[rVV10] ordered Hf0.5Ti0.5SSe (space group P3m1, no. 156): min. optical phonon freq. at Γ (imag. as negative) = 13.73 cm^-1
[GGA-PBEsol] pyrochlore Lu2Ti2O7 (space group Fd-3m, no. 227), external pressure of 4.5 GPa: min. optical phonon freq. at Γ (imag. as negative) = 20.90 cm^-1, relative permittivity εr (electronic contribution, averaged over directions) = 6.091, directionally averaged long-wavelength refractive index = 2.468, linear birefringence (e-ray index minus o-ray index) = 0.000
[r²SCAN] CaY2Cu2Au (space group I4mm), on the lattice of CaY2Pt2Au: min. optical phonon freq. at Γ (imag. as negative) = 34.72 cm^-1
[WC] Cd1 H6 Pt1 (space group R-3, no. 148): min. optical phonon freq. at Γ (imag. as negative) = 19.30 cm^-1
[GGA-PBEsol] GaAlB2N4 (space group Amm2), -2.25% biaxial strain in the (001) plane, other dimensions held: min. optical phonon freq. at Γ (imag. as negative) = 193.1 cm^-1
[GGA-PBEsol] PdPtAgGa (space group I4/mmm), -1% biaxial strain in the (001) plane: min. optical phonon freq. at Γ (imag. as negative) = 82.19 cm^-1
[r²SCAN] O2 S1 Se1 Sn1 Sr2 (space group Cm, no. 8), under biaxial strain of -1% in the (100) plane: min. optical phonon freq. at Γ (imag. as negative) = 86.88 cm^-1, relative permittivity εr (electronic contribution, averaged over directions) = 4.965, directionally averaged long-wavelength refractive index = 2.228
[r²SCAN] I2 Sr1 (space group P-62m, no. 189): min. optical phonon freq. at Γ (imag. as negative) = 17.50 cm^-1, relative permittivity εr (electronic contribution, averaged over directions) = 4.155, directionally averaged long-wavelength refractive index = 2.038, linear birefringence (e-ray index minus o-ray index) = -0.020 [experiment: I2 Sr1 (Pbca): refractive index 2.05 (at 435 nm, Eu-doped)]